First-principles data

formula	case	theory	remark	result
W(110)-(2×1)-O (0.5 ML, threefold hollow sites)	reaction MoO2Cl2 → MoOCl2* + O* at a full inhibitor layer of aniline (bound by aniline → C6H6N* + ½ H2; 3.5 per nm²), in-plane cell area 1.70 nm², pressure of the gas 10 Pa	transition-state theory on rev-vdW-DF2//r2SCAN+rVV10	not checked against measurements; from a constrained structure, not a true saddle; the top may be a constrained point on the way into the layer; with estimated vibrations	activation energy of the reaction from the adsorbed state, from the local Arrhenius slope at 400 °C 1.04 eV; base-10 logarithm of the unimolecular rate constant from the adsorbed state in s⁻¹ at 400 °C 4.0; decadic logarithm of the reverse reaction rate constant, k in s⁻¹, at 400 °C 6.3; log10 of the forward rate per site in s⁻¹ at 400 °C, ignoring the reverse reaction -6.9
bare Pt(111)	reaction Ru(tmm)(CO)3 → C7H5O3Ru* + H* (by C-H scission; Ru(tmm)(CO)3 = tricarbonyl(trimethylenemethane)ruthenium) at a full inhibitor layer of pyridine (bound by pyridine → C5H4N* + ½ H2; 4.2 per nm²), 1.67 nm² cell, gas at 10 Pa	transition-state theory on rev-vdW-DF2//r2SCAN+rVV10	not checked against measurements; the inhibitors move aside, over an unknown barrier; with estimated vibrations	activation energy of the reaction from the adsorbed state, from the local Arrhenius slope at 250 °C 1.93 eV; base-10 logarithm of the unimolecular rate constant from the adsorbed state in s⁻¹ at 250 °C -6.8; decadic logarithm of the reverse reaction rate constant, k in s⁻¹, at 250 °C 7.1; log10 of the reaction probability per impingement at T = 250 °C -21.3
a-SiO2 surface covered with fluorine at 4.1 atoms/nm²	reaction RuCp2 → Ru(C5H5)* + C5H5* (opening one of the surface's Si-O bonds; RuCp2 = bis(cyclopentadienyl)ruthenium), in-plane cell area 1.45 nm², pressure of the gas 10 Pa	transition-state theory on optB88-vdW//r2SCAN+rVV10	r2SCAN+rVV10 missed its lab check on sticking probabilities; one patch of a glass that a learned potential made; the slab has a lower form	activation energy of the reaction from the adsorbed state, from the local Arrhenius slope at 250 °C 3.23 eV; base-10 logarithm of the unimolecular rate constant from the adsorbed state in s⁻¹ at 250 °C -18.5; decadic logarithm of the reverse reaction rate constant, k in s⁻¹, at 250 °C 11.3; log10 of the forward rate per site in s⁻¹ at 250 °C, ignoring the reverse reaction -23.8
TiN(100) (clean surface)	reaction MoCl5 → MoCl4* + Cl* at a full inhibitor layer of ethanethiol (bound by EtSH → C2H5S* + ½ H2; 5.0 per nm²), less one molecule per cell,, in-plane cell area 1.78 nm², pressure of the gas 10 Pa	transition-state theory on r2SCAN+rVV10	not checked against measurements; from a constrained structure, not a true saddle; with estimated vibrations	activation energy of the reaction from the adsorbed state, from the local Arrhenius slope at 400 °C 0.77 eV; log₁₀ of the Arrhenius prefactor for the surface reaction starting from the adsorbed state, in s⁻¹, at 400 °C 13.2; base-10 logarithm of the unimolecular rate constant from the adsorbed state in s⁻¹ at 400 °C 7.5; decadic logarithm of the reverse reaction rate constant, k in s⁻¹, at 400 °C 9.3; log10 of the forward rate per site in s⁻¹ at 400 °C, ignoring the reverse reaction 4.1
Ru(0001) (clean surface)	reaction C3H7O* + H2 → iPrOH + H* at a full inhibitor layer of isopropanol (bound by iPrOH → C3H7O* + ½ H2; 3.8 per nm²), in-plane cell area 1.57 nm², pressure of the gas 10 Pa	transition-state theory on rev-vdW-DF2//r2SCAN+rVV10	r2SCAN+rVV10 missed its lab check on layers' densities and losses; a lower path may exist; the adsorbed molecule has a nearly broken bond	activation energy of the reaction from the adsorbed state, from the local Arrhenius slope at 250 °C 0.56 eV; base-10 logarithm of the unimolecular rate constant from the adsorbed state in s⁻¹ at 250 °C 7.4
bare amorphous HfO2	reaction Ru(tmm)(CO)3 → Ru(tmm)(CO)2* + CO (Ru(tmm)(CO)3 = tricarbonyl(trimethylenemethane)ruthenium), 1.19 nm² cell, gas at 10 Pa	transition-state theory on ωB97M-V//r2SCAN+rVV10	r2SCAN+rVV10 missed its lab check on sticking probabilities; one patch of a glass that a learned potential made; the adsorbed molecule has a nearly broken bond	activation energy of the reaction from the adsorbed state, from the local Arrhenius slope at 250 °C 1.32 eV; base-10 logarithm of the unimolecular rate constant from the adsorbed state in s⁻¹ at 250 °C 1.0
bare Cu(111)	reaction Ta(NtBu)(NMe2)3 → Ta(NtBu)(NMe2)2* + NMe2* (Ta(NtBu)(NMe2)3 = (tert-butylimido)tris(dimethylamido)tantalum) at a full inhibitor layer of butanethiol (bound by BuSH → C4H9S* + ½ H2; 6.1 per nm²), 1.48 nm² cell, gas at 10 Pa	transition-state theory on r2SCAN+rVV10	not checked against measurements; a higher saddle may lie on the way; a surface atom is drawn up, over an unknown barrier; from a constrained structure, not a true saddle; includes a rearrangement of the surface; with estimated vibrations	activation energy of the reaction from the adsorbed state, from the local Arrhenius slope at 250 °C 2.61 eV; log₁₀ of the Arrhenius prefactor for the surface reaction starting from the adsorbed state, in s⁻¹, at 250 °C 10.5; base-10 logarithm of the unimolecular rate constant from the adsorbed state in s⁻¹ at 250 °C -14.7; log10 of the forward rate per site in s⁻¹ at 250 °C, ignoring the reverse reaction -26.1
disordered RuO2 layer on Ru(0001), with 3.8 OH per nm² (a model of ruthenium's native oxide)	reaction Ru(EtCp)2 → C14H17Ru* + H* (by C-H scission, and then H2O leaves to the gas; Ru(EtCp)2 = bis(ethylcyclopentadienyl)ruthenium) at a full inhibitor layer of pyridine (bound by pyridine → pyridine*; 1.9 per nm²), less one molecule per cell,, 1.57 nm² cell, gas at 10 Pa	transition-state theory on rev-vdW-DF2//r2SCAN+rVV10	not checked against measurements; a higher saddle may lie on the way; an unconfirmed saddle; its electronic state is in doubt; one patch of a glass that a learned potential made; with estimated vibrations	activation energy of the reaction from the adsorbed state, from the local Arrhenius slope at 250 °C 1.24 eV; base-10 logarithm of the unimolecular rate constant from the adsorbed state in s⁻¹ at 250 °C 1.6; decadic logarithm of the reverse reaction rate constant, k in s⁻¹, at 250 °C 8.7; log10 of the reaction probability per impingement at T = 250 °C -8.3